[r2SCAN+rVV10] bilayer of ZrSSe (S-Zr-Se from the bottom) on GaSe sliding from AbbA BaC to AbbA CbA stacking, sites lettered from the bottom, anions in capitals, strained to a common lattice (remark: not checked against measurements): interlayer binding energy (in AbbA CbA stacking) = 16.11 meV/Å², sliding barrier out of AbbA CbA stacking = 20.05 meV per unit cell, sliding barrier per area (out of AbbA CbA stacking) = 1.653 meV/Å², sliding barrier relative to AbbA BaC stacking = 8.36 meV per unit cell
[r2SCAN+rVV10] 3-layer stack of α-In2Se3-type Ga2Se3 (fourfold side down) in AbBcA BcCaB CaAbC stacking, sites lettered from the bottom, anions in capitals (remark: not checked against measurements; rough, as the gap is nearly or fully closed): interlayer binding energy per interface = 16.95 meV/Å², electrostatic potential difference (vacuum above minus vacuum below) = -2706.2 mV, vertical electric polarisation P_2D (upwards taken as positive) = -23.961 pC/m
[rev-vdW-DF2] a bilayer of GaSe-type Ga2SeTe (Te-Ga-Ga-Se from the bottom) on GaSe-type Ga2SeTe (Se-Ga-Ga-Te from the bottom) sliding from AbbA BaaB to AbbA CbbC stacking, sites lettered from the bottom, anions in capitals (remark: not checked against measurements; sensitive to the choice of valence shells): interlayer binding energy (in AbbA BaaB stacking) = 16.55 meV/Å², sliding barrier height leaving AbbA BaaB stacking = 21.04 meV per unit cell, sliding barrier per area (out of AbbA BaaB stacking) = 1.560 meV/Å², activation energy for sliding out of the AbbA CbbC stacking = 13.72 meV per unit cell, peak interlayer shear stress (out of AbbA BaaB stacking) = 317 MPa
[rev-vdW-DF2] 5-layer WSe₂ stack with AbA BcB CbC BcB AbA stacking, sites lettered from the bottom, anions in capitals (remark: not checked against measurements; sensitive to the choice of valence shells): interlayer binding energy per interface = 22.79 meV/Å²
[rev-vdW-DF2] a bilayer of HfSSe (S-Hf-Se from the bottom) on HfSSe (Se-Hf-S from the bottom) sliding from AcB CbA to AcB AcB stacking, sites lettered from the bottom, anions in capitals (remark: not checked against measurements; sensitive to the choice of valence shells): interlayer binding energy (in AcB AcB stacking) = 18.79 meV/Å², sliding barrier (out of AcB AcB stacking) = 28.97 meV per unit cell, sliding barrier per area (out of AcB AcB stacking) = 2.477 meV/Å², sliding barrier (out of AcB CbA stacking) = 2.97 meV per unit cell, peak interlayer shear stress (out of AcB AcB stacking) = 457 MPa
[rev-vdW-DF2] monolayer boron phosphide on a polar monolayer of α-In2Se3-type Ga2S3, 2×2 on √3×√3 cells, rotated by 30°, the polar layer strained to fit, the polar layer's dipole away from boron phosphide, which lies on its sixfold side (remark: not checked against measurements; rough, as the gap is nearly or fully closed; this method probably binds layers somewhat too strongly): binding energy between the layers = 15.93 meV/Å²
[rev-vdW-DF2] 5-layer stack of BN in Ab Bc Ca Ac Cb stacking, sites lettered from the bottom, anions in capitals (remark: not checked against measurements; this method probably binds layers somewhat too strongly): interlayer binding energy per interface = 21.26 meV/Å²
[rev-vdW-DF2] 1L-WSe₂/1L-MoSe₂/1L-WSe₂ (AbA BaB AbA), sites lettered from the bottom, anions in capitals, strained to a common lattice (remark: not checked against measurements; sensitive to the choice of valence shells): interlayer binding energy per interface = 23.05 meV/Å²
[r2SCAN+rVV10] a bilayer of SnSSe (S-Sn-Se from the bottom) on PtSe2 sliding from AbC AbC to AbC BcA stacking, sites lettered from the bottom, anions in capitals, strained to a common lattice (remark: not checked against measurements): interlayer binding energy (in AbC BcA stacking) = 17.65 meV/Å², interlayer sliding barrier out of the AbC BcA stacking = 21.86 meV per unit cell, sliding barrier per area (out of AbC BcA stacking) = 1.833 meV/Å², sliding activation energy out of AbC AbC stacking = 20.59 meV per unit cell, peak interlayer shear stress (out of AbC BcA stacking) = 414 MPa
[r2SCAN+rVV10] monolayer of PtSe₂ atop a polar In₂Te₃ monolayer isostructural with α-In₂Se₃, 2×2 on √3×√3 cells, rotated by 30°, the polar layer strained to fit, the polar layer's dipole towards PtSe2, which lies on its fourfold side (remark: not checked against measurements): binding energy between the layers = 13.40 meV/Å², vertical separation between the closest atomic planes of neighboring layers = 3.560 angstrom, ΔV (vacuum above minus vacuum below) = 0.852 V, interlayer electron transfer (polar layer → PtSe₂) = 4.49 ×10¹² cm⁻²
[rev-vdW-DF2] R-type 2L-WS₂ in a sliding-induced stacking transition from AbA BcB to AbA CaC, at +4% biaxial strain, sites lettered from the bottom, anions in capitals (remark: not checked against measurements; this method probably binds layers somewhat too strongly): binding energy between the layers = 21.63 meV/Å², E_barrier for interlayer sliding = 17.75 meV per unit cell, sliding energy barrier per unit area = 1.886 meV/Å²
[rev-vdW-DF2] α-In₂Se₃-structured Ga₂Te₃ bilayer, face to face through the fourfold sides, AcBbA BcCaB → AcBbA CaAbC sliding, sites lettered from the bottom, anions in capitals (remark: not checked against measurements; rough, as the gap is nearly or fully closed; a layer's own planes slip at some shifts, so it may keep its form only by symmetry; sensitive to the choice of valence shells): binding energy between the layers = 16.30 meV/Å²
[r2SCAN+rVV10] a bilayer of HfSSe (S-Hf-Se from the bottom) on ZrS2 sliding from AbC AcB to AbC BaC stacking, sites lettered from the bottom, anions in capitals, strained to a common lattice (remark: not checked against measurements): binding energy between the layers in the AbC AcB stacking = 16.09 meV/Å², interlayer sliding energy barrier E_b from AbC AcB stacking order = 12.67 meV per unit cell, ΔE_b/A for sliding out of AbC AcB stacking = 1.079 meV/Å², interlayer sliding energy barrier E_b from AbC BaC stacking order = 11.58 meV per unit cell, max. interlayer shear stress τ_max leaving AbC AcB stacking order = 252 MPa
[rev-vdW-DF2] 0°-aligned GaS bilayer with one layer shifting laterally from AbbA BccB to AbbA CaaC registry, at +4% biaxial strain, sites lettered from the bottom, anions in capitals (remark: not checked against measurements; this method probably binds layers somewhat too strongly): binding energy between the layers = 15.52 meV/Å², E_barrier for interlayer sliding = 17.01 meV per unit cell, sliding energy barrier per unit area = 1.401 meV/Å²
[rev-vdW-DF2] monolayer SnS2 on a polar monolayer of α-In2Se3-type In2Te3, 2×2 on √3×√3 cells, rotated by 30°, the polar layer strained to fit, the polar layer's dipole towards SnS2, which lies on its fourfold side (remark: not checked against measurements; rough, as the gap is nearly or fully closed; sensitive to the choice of valence shells): binding energy between the layers = 14.52 meV/Å², vertical separation between the closest atomic planes of neighboring layers = 3.420 angstrom
[optB86b-vdW] 6L MoS₂ (AbA BcB AbA BcB CaC BcB), sites lettered from the bottom, anions in capitals (remark: not checked against measurements; this method probably binds layers somewhat too strongly): interlayer binding energy per interface = 25.23 meV/Å²
[r2SCAN+rVV10] bilayer of GaSe-type Ga2SSe (S-Ga-Ga-Se from the bottom) on H-MoTe2 sliding from AbA BaaB to AbA CbbC stacking, sites lettered from the bottom, anions in capitals, strained to a common lattice (remark: not checked against measurements): interlayer binding energy (in AbA BaaB stacking) = 17.57 meV/Å², sliding barrier (out of AbA BaaB stacking) = 19.72 meV per unit cell, sliding barrier per area (out of AbA BaaB stacking) = 1.757 meV/Å², sliding barrier (out of AbA CbbC stacking) = 8.56 meV per unit cell
[rev-vdW-DF2] a bilayer of WSiGeN4 (N-Si-N-W-N-Ge-N from the bottom) sliding from AbBcBbA BcCaCcB to AbBcBbA CaAbAaC stacking, sites lettered from the bottom, anions in capitals (remark: not checked against measurements; this method probably binds layers somewhat too strongly): interlayer binding energy (in AbBcBbA CaAbAaC stacking) = 22.84 meV/Å², sliding barrier (out of AbBcBbA CaAbAaC stacking) = 15.79 meV per unit cell, sliding barrier per area (out of AbBcBbA CaAbAaC stacking) = 2.082 meV/Å², sliding barrier (out of AbBcBbA BcCaCcB stacking) = 10.10 meV per unit cell
[rev-vdW-DF2] monolayer HfS2 on a polar monolayer of CuBiP2S6, √3×√3 on 1×1 cells, rotated by 30°, the polar layer strained to fit, the polar layer's dipole away from HfS2, which lies on its side without the Cu (remark: not checked against measurements; this method probably binds layers somewhat too strongly): binding energy between the layers = 17.53 meV/Å²
[optB86b-vdW] bilayer of boron phosphide on WSSe (Se-W-S from the bottom) sliding from AbA Ba to AbA Cb stacking, sites lettered from the bottom, anions in capitals, strained to a common lattice (remark: not checked against measurements; sensitive to the choice of valence shells): interlayer binding energy (in AbA Cb stacking) = 24.87 meV/Å², sliding barrier (out of AbA Cb stacking) = 27.91 meV per unit cell, sliding barrier per area (out of AbA Cb stacking) = 3.107 meV/Å², sliding barrier (out of AbA Ba stacking) = 0.44 meV per unit cell, peak interlayer shear stress (out of AbA Cb stacking) = 576 MPa
[rev-vdW-DF2] a bilayer of BiTeBr (Br-Bi-Te from the bottom) on BiTeBr (Te-Bi-Br from the bottom) sliding from AbC AbC to AbC BcA stacking, sites lettered from the bottom, anions in capitals (remark: not checked against measurements; sensitive to the choice of valence shells): interlayer binding energy per unit area in AbC AbC stacking = 12.39 meV/Å², sliding activation energy out of AbC AbC stacking = 20.36 meV per unit cell, sliding barrier per area out of AbC AbC stacking = 1.284 meV/Å², interlayer sliding barrier out of the AbC BcA stacking = 17.38 meV per unit cell, peak shear stress τ_max, sliding from the AbC AbC stacking = 262 MPa
[DFT-LDA] 5-layer stack of InSe in AbbA CaaC BccB CaaC AbbA stacking, sites lettered from the bottom, anions in capitals (remark: not checked against measurements; the LDA lacks long-range dispersion): interlayer binding energy per interface = 10.19 meV/Å²
[DFT-LDA] bilayer of GaSe-type Ga2SSe (S-Ga-Ga-Se from the bottom) on HfS2 sliding from AbC AccA to AbC BaaB stacking, sites lettered from the bottom, anions in capitals, strained to a common lattice (remark: not checked against measurements; the LDA lacks long-range dispersion): interlayer binding energy (in AbC AccA stacking) = 10.22 meV/Å²
[DFT-LDA] ZrSSe (Se-Zr-S from the bottom) on SnS₂ bilayer sliding from AbC AbC to AbC BcA stacking, sites lettered from the bottom, anions in capitals, strained to a common lattice (remark: not checked against measurements; the LDA lacks long-range dispersion): interlayer binding energy per unit area in AbC AbC stacking = 13.57 meV/Å²
[DFT-LDA] an antiparallel bilayer of H-WTe2 on SnS2 sliding from AbC AcA to AbC BaB stacking, sites lettered from the bottom, anions in capitals, strained to a common lattice (remark: not checked against measurements; rough, as the gap is nearly or fully closed; the LDA lacks long-range dispersion): interlayer binding energy (in AbC AcA stacking) = 14.56 meV/Å²
[r2SCAN+rVV10] monolayer PtS2 on a polar monolayer of α-In2Se3-type Ga2Te3, 2×2 on √3×√3 cells, rotated by 30°, the polar layer strained to fit, the polar layer's dipole towards PtS2, which lies on its fourfold side (remark: not checked against measurements; rough, as the gap is nearly or fully closed): binding energy between the layers = 13.84 meV/Å², vertical separation between the closest atomic planes of neighboring layers = 3.550 angstrom, ΔV (vacuum above minus vacuum below) = 0.635 V, interlayer electron transfer (polar layer → PtS₂) = 6.71 ×10¹² cm⁻²
[optB86b-vdW] a parallel bilayer of GaSe-type InS on ZrSe2 sliding from AbC AbbA to AbC BccB stacking, sites lettered from the bottom, anions in capitals, strained to a common lattice (remark: not checked against measurements; sensitive to the choice of valence shells): interlayer binding energy (in AbC AbbA stacking) = 20.85 meV/Å², energy barrier to sliding out of AbC AbbA stacking = 27.62 meV per unit cell, sliding barrier normalized by interface area, starting from AbC AbbA stacking = 2.192 meV/Å², sliding barrier height leaving AbC BccB stacking = 7.12 meV per unit cell, peak interlayer shear stress (out of AbC AbbA stacking) = 434 MPa
[r2SCAN+rVV10] bilayer of MoSiGeN4 (N-Si-N-Mo-N-Ge-N from the bottom) on WSi2N4 sliding from AbBcBbA BcCaCcB to AbBcBbA CaAbAaC stacking, sites lettered from the bottom, anions in capitals, strained to a common lattice (remark: not checked against measurements): interlayer binding energy (in AbBcBbA BcCaCcB stacking) = 26.95 meV/Å², sliding barrier (out of AbBcBbA BcCaCcB stacking) = 13.46 meV per unit cell, sliding barrier per area (out of AbBcBbA BcCaCcB stacking) = 1.827 meV/Å², sliding barrier (out of AbBcBbA CaAbAaC stacking) = 13.40 meV per unit cell, peak interlayer shear stress (out of AbBcBbA BcCaCcB stacking) = 549 MPa
[optB86b-vdW] monolayer of MoSe₂ atop a polar Ga₂Se₃ monolayer isostructural with α-In₂Se₃, 2×2 on √3×√3 cells, rotated by 30°, the polar layer strained to fit, the polar layer's dipole away from MoSe2, which lies on its sixfold side (remark: not checked against measurements; sensitive to the choice of valence shells): binding energy between the layers = 19.32 meV/Å², vertical separation between the closest atomic planes of neighboring layers = 3.400 angstrom
[optB86b-vdW] SnSSe-on-SnS₂ bilayer, with the SnSSe layer ordered S-Sn-Se upward, going from AbC AcB to AbC BaC stacking by sliding, sites lettered from the bottom, anions in capitals, strained to a common lattice (remark: not checked against measurements; sensitive to the choice of valence shells): binding energy between the layers in the AbC BaC stacking = 20.16 meV/Å², interlayer sliding energy barrier E_b from AbC BaC stacking order = 22.63 meV per unit cell, ΔE_b/A for sliding out of AbC BaC stacking = 1.900 meV/Å², interlayer sliding energy barrier E_b from AbC AcB stacking order = 18.15 meV per unit cell, max. interlayer shear stress τ_max leaving AbC BaC stacking order = 434 MPa
[r2SCAN+rVV10] PtSe₂ monolayer on a polar single-layer CuGaP₂Se₆ substrate, √3×√3 on 1×1 cells, rotated by 30°, the polar layer strained to fit, the polar layer's dipole away from PtSe2, which lies on its side without the Cu (remark: not checked against measurements): binding energy between the layers = 17.24 meV/Å², vertical separation between the closest atomic planes of neighboring layers = 3.150 angstrom, ΔV (vacuum above minus vacuum below) = -0.517 V, interlayer electron transfer (polar layer → PtSe₂) = 5.29 ×10¹² cm⁻²
[optB86b-vdW] 3-layer stack of α-In2Se3-type In2S3 (fourfold side down) in AbBcA BaAcB AbBcA stacking, sites lettered from the bottom, anions in capitals (remark: not checked against measurements; rough, as the gap is nearly or fully closed; this method probably binds layers somewhat too strongly): interlayer binding energy per interface = 20.67 meV/Å²